DFT results

According to PBEsol, a 2D form of ordered In0.5Ga0.5Te has an avg. NN distance r_NN of 2.677 angstrom, a separation of the outermost nuclei along the surface normal of 5.288 angstrom, a unit-cell edge length a of 4.161 angstrom and a mean bond length between the Te site and its 3 nearest neighbours of 2.754 angstrom.
At the PBE level, orthorhombic Ti3TaSi3Ge in Pmm2, orthorhombic shows a D(E) averaged from about 0.2 eV below to about 0.2 eV above E_F of 0.601 states/eV per atom.
At the GLLB-SC level, rocksalt SrSe in Fm-3m, cubic shows a directional harmonic mean hole mass ⟨1/m_h*⟩⁻¹ of 0.520 m0.
At the SevenNet-0 (machine-learned potential) level, Li2TaNbO6 in C2 (+2% biaxial strain in the (100) plane, other dimensions held) shows an energy relative to the unstrained structure of 4.219 meV per atom and a mean in-plane stress σ_∥ (positive = tensile) of 2.613 GPa.
According to SevenNet-l3i5 (machine-learned potential), D022 Al3Mo (+1.6% [110] uniaxial strain) has an energy relative to the unstrained structure of 1.245 meV per atom and a uniaxial stress (tension positive) of 1.588 GPa.
According to LDA, In3Ga3Al2As8 in P3m1 has a calculated electronic band gap of 0.00 eV.
Experiment gives WO3 (P21/c) a band gap of 2.6 eV (n-type). At the PBE0@PBE level, cubic WO3 (-1.6% [001] uniaxial strain) shows a calculated electronic band gap of 2.80 eV.
At the HSE06 level, BaSrHf2O6 in P4/mmm (at 4.5 GPa) (remark: doubtful: the pseudopotential, basis or grid may have caused an error) shows a calculated direct gap E_g,dir of 4.950 eV.
According to HSE06@PBE, a 2D form of GaSe (uniaxial Δa/a_0 = +1% at fixed transverse dimensions, with a the shortest lattice vector) has a calculated electronic band gap of 2.47 eV.
According to PBE, hexagonal PdNi in P6_3/mmc, hexagonal has a c-axis Drude plasma frequency of 5.383 eV, a ρ × λ (directional average) of 5.832 10⁻¹⁶ Ω m², an in-plane ρ_0 × λ (⊥ c) of 5.777 10⁻¹⁶ Ω m² and a ρλ figure of merit for c-axis transport of 5.947 10⁻¹⁶ Ω m².
At the PBEsol level, cubic Si7C in P-43m, cubic (under biaxial strain of -4.5% in the (001) plane) shows a cell volume per atom of 16.2 A^3/atom.
At the GFN1-xTB (tight binding) level, orthorhombic NiCo3Si8 in Pmmm, orthorhombic (+4.5% [100] uniaxial strain) shows an energy relative to the unstrained structure of 11.11 meV per atom and a uniaxial stress (tension positive) of 5.870 GPa.
According to PBE, orthorhombic CsO in Immm, orthorhombic (+1% [001] uniaxial strain) has an electron band mass of 0.59 m0.
According to LDA, CuAu-ordered In0.5Ga0.5P in P-4m2, tetragonal (under biaxial strain of +1% in the (001) plane) has a cell volume per atom of 22.2 A^3/atom.
At the r2SCAN+rVV10 level, Hf2S3Se in P3m1 shows a directional harmonic mean hole mass ⟨1/m_h*⟩⁻¹ of 0.324 m0, a G_H of 26.52 GPa, an isotropic Young's modulus in the Voigt–Reuss–Hill (VRH) scheme of 64.43 GPa, a C11 of 145.5 GPa and a C12 of 27.76 GPa.
At the PBEsol level, MgAlLuO4 in I4mm shows a directional harmonic mean hole mass ⟨1/m_h*⟩⁻¹ of 1.138 m0.
According to HSE06, orthorhombic ordered Ga0.125Al0.875N in Pmm2, orthorhombic has a calculated electronic band gap of 4.46 eV.
At the MACE-MPA-0 (machine-learned potential) level, orthorhombic In8PdAu in C222, orthorhombic shows a compression modulus of 42 GPa.
According to r²SCAN, orthorhombic TiZrPbSnO6 in Imm2, orthorhombic (under biaxial strain of -2.4% in the (001) plane) has a cell volume per atom of 13.9 A^3/atom.
According to r2SCANh, trigonal AlGa2Sb3 in P3m1, trigonal (P3m1 ordering, 33% unlike pairs) has a calculated direct gap E_g,dir of 0.750 eV.
At the PBE level, monoclinic TiHf2GeSi4 in Pm, monoclinic (+2.4% [010] uniaxial strain) shows a D(E) averaged from about 0.2 eV below to about 0.2 eV above E_F of 0.472 states/eV per atom, an energy relative to the unstrained structure of 4.305 meV per atom and a uniaxial stress (tension positive) of 3.286 GPa.
At the PBE level, trigonal CuMgSrAs2 in P3m1, trigonal shows a D(E) averaged from about 0.2 eV below to about 0.2 eV above E_F of 0.482 states/eV per atom.
According to PBE, orthorhombic Ni15Co2Ho5Ge8 in Amm2, orthorhombic has a unit-cell edge length a of 4.032 angstrom, a lattice constant b of 24.97 angstrom and a unit-cell edge length c of 8.769 angstrom.
At the PBE level, K4CrPtF12 in R-3m shows a net magnetic moment μ of 0.11 μB/atom.